According to r²SCAN on HSE06 geometries, the NV center in diamond (C) (charge 0, spin 1/2, about Cs symmetry, nucleus: C with 4 C at 1.54 to 1.56 Å, 2.43 Å from the atom with the most spin, mean of 2 alike) (remark: may be spin-contaminated; in a test radical the isotropic part was over 25% off the all-electron value) has a carbon-13 contact hyperfine coupling of 35.4 MHz and a dipolar part of the ¹³C hyperfine interaction, (A∥ − A$_{iso}$)/2 of 4.98 MHz.

At the DD-PBE0 on HSE06 geometries level, Ca on Si's site in 4H-SiC (space group P63mc) (4H polytype, charge -1, spin 1/2, on the quasi-cubic site of Si, about Cs symmetry, nucleus: C with 4 Si at 1.87 to 1.89 Å, 2.91 Å from the atom with the most spin, mean of 2 alike) shows a carbon-13 contact hyperfine coupling of 3.26 MHz, a dipolar part of the ¹³C hyperfine interaction, (A∥ − A$_{iso}$)/2 of 1.68 MHz and a N↑ − N↓ in the atom's Voronoi cell of 0.011 electrons.

At the DD-PBE0 on HSE06 geometries level, carbon replacing nitrogen complexed with boron replacing silicon in sinoite (Si$_2$N$_2$O) (charge -1, spin 1/2, about C1 symmetry, nucleus: C with 1 B at 1.63 Å and 2 Si at 1.81 Å, part of the defect and with the most spin) shows a carbon-13 contact hyperfine coupling of 67.0 MHz, a dipolar part of the ¹³C hyperfine interaction, (A∥ − A$_{iso}$)/2 of 67.4 MHz and a N↑ − N↓ in the atom's Voronoi cell of 0.801 electrons.